| formula | symmetry | system | theory | result | expt. |
|---|---|---|---|---|---|
| sphalerite-type CdTe | - | +3% axial strain in the [001] direction | GGA-PBE | electron effective mass m* 0.05 m0 | unstrained CdTe (zincblende, F-43m): electron mass = 0.11 m_e (300 K) |
| AgZn2 | I4/mcm | - | PW91 | calculated bandgap 0.00 eV | - |